Hf3Ti2In [Cmmm], at 6 GPa by r2SCAN meta-GGA → density of states within about 0.2 eV of the Fermi energy 1.110 states/eV per atom
Ta2GeC [P63/mmc] by HSE06 hybrid DFT → density of states within about 0.2 eV of the Fermi energy 0.230 states/eV per atom, shear modulus (VRH average) 120.4 GPa, E_Hill 307.0 GPa, stiffness matrix element C11 339.8 GPa, stiffness matrix element C12 160.3 GPa, stiffness matrix element C13 178.8 GPa
Sc3AlO [Cmmm] by optB86b-vdW → density of states within about 0.2 eV of the Fermi energy 0.535 states/eV per atom
Ge5C [Imm2] by N12 → density of states within about 0.2 eV of the Fermi energy 0.063 states/eV per atom
SrPt3Zn2 [P6/mmm] by DFT (PBEsol) → density of states within about 0.2 eV of the Fermi energy 0.349 states/eV per atom, shear modulus (VRH average) 66.77 GPa, E_Hill 172.9 GPa, stiffness matrix element C11 225.6 GPa, stiffness matrix element C12 79.55 GPa, stiffness matrix element C13 101.7 GPa
PtIn2 [Fm-3m], (111) plane strained biaxially by +2.4% by BLYP → density of states within about 0.2 eV of the Fermi energy 0.499 states/eV per atom, mean magnitude of the group velocity on the Fermi surface 8.549 10⁵ m/s, mean in-plane normal stress in the tension-positive convention 1.904 GPa
ordered Cd0.5Hg0.5Se [P4/mmm] by PBEsol+D3(BJ) → density of states within about 0.2 eV of the Fermi energy 0.325 states/eV per atom, mean magnitude of the group velocity on the Fermi surface 6.469 10⁵ m/s
CoNi2Ga3 [P4/mmm], 2 GPa by DFT-LDA → density of states within about 0.2 eV of the Fermi energy 0.546 states/eV per atom